Calculated properties

| compound | symmetry | case | functional | remark | result |
|---|---|---|---|---|---|
| Cs$_2$AgF$_6$ | #139 | element: Ag | PBEsol+U+V (U and V by linear response) | - | PBEsol+U+V max. site moment 0.34 μB |
| Cs$_3$AuPb$_2$Ge$_2$ | #59 | - | r2SCAN+rVV10 | - | bulk modulus K 18 GPa |
| LiCaFeF6 | P312 | - | r2SCAN meta-GGA | the magnetic order is undecided | maximum local moment m$_{max}$ 4.04 μB; magnetisation μ$_{0M}$ 0.00 T; lowest energy among non-FM spin configurations, referenced to FM 0.0 meV per magnetic atom |
| Cr$_2$O$_3$(AsO$_4$) | #1 | - | r2SCAN+U | - | density ρ 3.41 g/cm3; energy above the lowest-energy combination of other phases 35 meV/atom |